Simulation summary

orthorhombic CoVO3 (Cmcm), transition: Curie by r²SCAN+U fit to orders, mean field => Curie temperature TC in the mean-field approximation (energy-mapping method) 94 K
MgZnSn (F-43m) by DFT-r2SCAN => magnetic moment per atom 0.0 μ_B/atom
rhombohedral LiMgTiOsO6 (R3) by r²SCAN+U => magnetic moment per atom 0.0 μ_B/atom
chalcopyrite LiAlTe2 by DFT-PBE => theoretical direct band gap 2.45 eV
monoclinic Tl4WO5 (P2_1) by DFT-r2SCAN => magnetic moment per atom 0.0 μ_B/atom
orthorhombic Ca2Sn by DFT-r2SCAN => cell volume per atom 32 Å^3/atom
gamma-Li3PS4 by DFT-r2SCAN => formation energy -1.1 eV/atom
hexagonal TaNbH2Se4 (P-6m2) by DFT-HSE06 => theoretical direct band gap 2.57 eV